| formula | symmetry | system | theory | remark | result |
|---|---|---|---|---|---|
| aluminium | Fm-3m | interstitial He atom, lowest-energy site, relative to He gas | PBEsol on rescaled r²SCAN geometries | not checked against measurements | solution energy E_sol excluding zero-point energy 3.37 eV; energy of dissolution (r2SCAN ZPVE included) 3.46 eV |
| Al3Ni2 | P-3m1 | substitutional Ca on the Al site, most stable of the symmetry-inequivalent sites | optB86b-vdW on r²SCAN geometries | not checked against measurements | solution energy of Ca relative to bulk Ca and bulk Al 2.23 eV |
| N5Ta4 | I4/m | substitutional Be on the Ta site | RPBE on r²SCAN geometries | not checked against measurements | solution energy of Be relative to bulk Be and bulk Ta 1.18 eV |
| rhodium aluminide | Pm-3m | substitutional Re on the Al site | optB86b-vdW on r²SCAN geometries | not checked against measurements | solution energy of Re relative to bulk Re and bulk Al 4.29 eV |